DFT results

| Compound | Symmetry | Theory | Remark | Result | observed |
|---|---|---|---|---|---|
| full-Heusler AlMnIr2 | - | r²SCAN | - | maximum magnetic moment on an individual atom 3.77 μB; μ_0M_s 0.00 T; abs(P(EF)) 0.00 %; energy advantage of parallel spin alignment over the best alternative arrangement -30.8 meV per magnetic atom | - |
| Au5Co15N4 | P-3m1 | r²SCAN | - | maximum magnetic moment on an individual atom 1.87 μB; μ_0M_s 1.11 T; abs(P(EF)) 64 %; energy advantage of parallel spin alignment over the best alternative arrangement 27 meV per magnetic atom | - |
| CdV2O6H2 | Pnma | r2SCAN+U | - | maximum magnetic moment on an individual atom 0.77 μB; μ_0M_s 0.21 T; energy advantage of parallel spin alignment over the best alternative arrangement 1 meV per magnetic atom | - |
| Ba7Cu8PdSi16O48 | P1 | HSE | the magnetic order is undecided | maximum magnetic moment on an individual atom 0.74 μB; μ_0M_s 0.00 T; energy advantage of parallel spin alignment over the best alternative arrangement -3 meV per magnetic atom | - |
| BiEuSr2O6 | P21/c | r²SCAN | the magnetic order is undecided | maximum magnetic moment on an individual atom 5.94 μB; μ_0M_s 0.46 T; energy advantage of parallel spin alignment over the best alternative arrangement 1 meV per magnetic atom | - |
| Fe2HfSi2 | I4/mmm | r²SCAN | - | maximum magnetic moment on an individual atom 2.51 μB; μ_0M_s 0.00 T; abs(P(EF)) 0.00 %; energy advantage of parallel spin alignment over the best alternative arrangement -17 meV per magnetic atom | - |
| AgSb2O6 | C2/m | r²SCAN | - | maximum magnetic moment on an individual atom 0.47 μB; μ_0M_s 0.00 T; energy advantage of parallel spin alignment over the best alternative arrangement -38 meV per magnetic atom | - |
| FeKSiO4 | Cc | r2SCAN+U | - | maximum magnetic moment on an individual atom 3.81 μB; μ_0M_s 0.00 T; energy advantage of parallel spin alignment over the best alternative arrangement -8 meV per magnetic atom | - |
| TcAl6Si16SeO48 | P1 | r2SCAN+rVV10 | the magnetic order is undecided | maximum magnetic moment on an individual atom 1.66 μB; μ_0M_s 0.04 T; energy advantage of parallel spin alignment over the best alternative arrangement 0.0 meV per magnetic atom | - |
| Co3Ni3Pt8 | C2/m | r²SCAN | the magnetic order is undecided | maximum magnetic moment on an individual atom 2.20 μB; μ_0M_s 0.70 T; abs(P(EF)) 51 %; energy advantage of parallel spin alignment over the best alternative arrangement 1 meV per magnetic atom | - |
| SnSc2Nd2SiO | C2/m | r²SCAN | 4f moments left out | maximum magnetic moment on an individual atom 0.20 μB; μ_0M_s 0.12 T; abs(P(EF)) 6 %; energy advantage of parallel spin alignment over the best alternative arrangement 6 meV per magnetic atom | - |
| MnAg11GeAs3Se16 | Cm | r2SCAN+rVV10 | the magnetic order is undecided | maximum magnetic moment on an individual atom 4.26 μB; μ_0M_s 0.07 T; energy advantage of parallel spin alignment over the best alternative arrangement -4 meV per magnetic atom | - |
| Nb2S3 | Pc | r²SCAN | - | maximum magnetic moment on an individual atom 0.55 μB; μ_0M_s 0.00 T; abs(P(EF)) 0.00 %; energy advantage of parallel spin alignment over the best alternative arrangement -13 meV per magnetic atom | - |
| VFeO3 | R-3 | r2SCAN+U | - | maximum magnetic moment on an individual atom 3.87 μB; μ_0M_s 0.69 T; energy advantage of parallel spin alignment over the best alternative arrangement -182 meV per magnetic atom | VFeO3 (phase not stated): saturation moment per atom 0.03 μB (4.2 K, at 11 kG, weak net moment, vibrating coil magnetometer) |
| In31CmO48 | R-3 | r²SCAN | the magnetic order is undecided | maximum magnetic moment on an individual atom 6.36 μB; μ_0M_s 0.08 T; energy advantage of parallel spin alignment over the best alternative arrangement 0.0 meV per magnetic atom | - |
| NiFeB2 | Pmmn | r²SCAN | - | maximum magnetic moment on an individual atom 1.61 μB; μ_0M_s 0.00 T; abs(P(EF)) 0.00 %; energy advantage of parallel spin alignment over the best alternative arrangement -18 meV per magnetic atom | - |